Simulation summary

DFT-LDA gives SnCSi (P3m1) (remark: without LO-TO splitting) a top zone-centre optical mode of 678 cm⁻¹.